Calculations on the gas-phase formation of RuOClF3 and SiCl3F from RuOF4 and SiCl4 via ligand exchange with ωB97X-D3(BJ) yield a length of the newly formed Ru–Cl bond in the first product of 2.20 angstrom, a Mayer bond index for the Ru-Cl bond formed in the first product of 1.06, a q_Ru (Hirshfeld, product 1) of 0.91 e, a Si-F bond length in the second product (bond formed by the reaction) of 1.58 angstrom, a second-product Mayer bond order for the newly created Si–F bond of 1.18 and a q_Hirshfeld(Si) in product 2 of 0.42 e.

With ωB97X-V, we obtain for the transition state of the gas-phase ligand exchange RuCl2(CO)3 + Al(CH3)3 → Ru(CH3)Cl(CO)3 + Al(CH3)2Cl (singlet path, step 2 of 2) a r(Ru–Cl) of the scissile bond of 3.55 angstrom, a Mayer bond order (MBO) of the Ru–Cl bond cleaved during the reaction of 0.05, a r(Al–C) of the scissile bond of 2.86 angstrom, a Mayer bond order (MBO) of the Al–C bond cleaved during the reaction of 0.14, a r_Ru–C (bond formed during the reaction) of 2.11 angstrom and a Ru-C MBO (bond formed on reaction) of 0.99.